Simulation summary

The reaction Mo(NMe2)4 → C8H23MoN4* + H* (by C-H scission; Mo(NMe2)4 = tetrakis(dimethylamido)molybdenum) on bare Mo(110) (1.12 nm² cell, gas at 10 Pa) was studied in transition-state theory on optB88-vdW//r²SCAN+rVV10 (remark: r2SCAN+rVV10 missed its lab check on sticking probabilities; other bonds change too; with estimated vibrations), where its log10 of the rate constant of the reverse reaction in s⁻¹ at 250 °C equals -3.2 and its log10 of the fraction of impinging molecules that react at 250 °C equals 0.0.